Simulation summary

SrMg5Sb4 [P-3m1] by r2SCAN+rVV10 -> CBM effective mass 0.33 mₑ
Sc2Zr4Sn3N3 [C2/c] by r²SCAN -> electronic density of states at the Fermi level N(EF) 0.41 per eV per atom
Mn2CoB2 [P4/mbm] by r²SCAN -> product of resistivity and electron mean free path along the least favourable axis 17.9 ×10⁻¹⁶ Ω m², transport spin polarization 49 %
Ti3Fe2Be [P4/mmm] by r²SCAN -> 450 nm reflectance 56 %, 550 nm reflectance 57 %, 633 nm reflectance 59 %, 650 nm reflectance 59 %